The (10-10) facet of hexagonal strontium hafnium sulfide SrHfS2 (No. 194) was studied in DFT-r2SCAN, where its surface energy γ equals 0.83 J m⁻².
orthorhombic barium copper germanide BaCuGe (No. 62) was studied in DFT-r2SCAN, where its atomic volume equals 26.4 Å3/atom.